First-principles data

DFT-r2SCAN predicts that Ba2HfO9SrTi2 [P3m1] (remark: doubtful: it includes the strain energy of another functional's geometry) has an E_mix (ref. Ba3HfTi2O9 and Sr3HfTi2O9, both P-3m1) of 4.167 meV/atom.